Calculated properties

According to HSE06 ΔSCF on r2SCAN geometries, Rh<sub>Hf</sub> in monoclinic HfO<sub>2</sub> (charge -1, atom: Hf with 7 O at 2.06 to 2.24 Å, 3.8 Å from the defect) (remark: such values missed their lab check, which had only other elements; the frozen core may make Hf's shifts 10 to 20% too large) has a Hf 4f core-level shift relative to the perfect crystal of -0.42 eV.

At the PBEsol ΔSCF on r2SCAN geometries level, O<sub>i</sub> in HfZrO<sub>4</sub> (space group Pc, No. 7) (polar orthorhombic phase, Hf and Zr in alternate (001) planes, charge -2, atom: Hf with 8 O at 2.06 to 2.32 Å, 2.1 Å from the defect) (remark: such values missed their lab check, which had only other elements; the frozen core may make Hf's shifts 10 to 20% too large) shows a Hf 4f core-level shift relative to the perfect crystal of -0.52 eV.

At the HSE06 ΔSCF level, a Hf atom (bonded to 7 O at 1.93 to 2.63 Å and 1 H at 1.96 Å; bonded to the added H; 1.3 Å into the monoclinic HfO2 from the interface) at interstitial H (charge -1; 1.2 Å into the monoclinic HfO2 from the interface) in a stack of m-HfO<sub>2</sub>(001)/a-SiO<sub>2</sub> heterostructure (remark: atoms' shifts narrowly missed their lab check; one small model of the interface; the frozen core made Hf's shifts 21% too large in test molecules) shows a Hf 4f binding energy shift with respect to the average peak position within the monoclinic HfO<sub>2</sub> without the defect of -0.77 eV.

According to r2SCAN ΔSCF, a Hf atom (bonded to 6 O at 1.95 to 2.20 Å; bonded to the added O; 3.9 Å into the amorphous HfO2 from the electrode's outer plane) at interstitial O (4.3 Å into the amorphous HfO2 from the electrode's outer plane) in a stack of amorphous HfO<sub>2</sub> layer between (001)-oriented TiN electrodes with an additional 5.2 oxygen atoms per square nanometre (remark: atoms' shifts narrowly missed their lab check; one small model of the interface; the stack has a lower, rebuilt form; includes a wider rearrangement of the stack; atoms move off their sites; the shift's zero is unsure by a few tenths of an eV; the frozen core made Hf's shifts 21% too large in test molecules) has a Hf 4f core-level shift relative to the mean binding energy 3 to 5.5 Å from the metal in defect-free amorphous HfO<sub>2</sub> of -0.26 eV.